## hexagonal wurtzite AlN having Mg on 12.5% of its cation sites and compensating vacancies on 4.17% of its N sites, zero stress, one Al₄₂Mg₆N₄₆ SQS supercell, coherent switching path through the planar layered-hexagonal structure
DFT (r2SCAN) results
spontaneous polarisation along c, taken as half the switched charge: 120.4 μC cm⁻²

## wurtzite AlN with Ga on 4.17% of the cation sites and Gd on 4.17% of the cation sites, stress-free, one quasi-random Al44Ga2Gd2N48 cell, uniform polarization reversal through the layered hexagonal structure
DFT (r2SCAN) results
spontaneous polarisation along c, taken as half the switched charge: 131.3 μC cm⁻²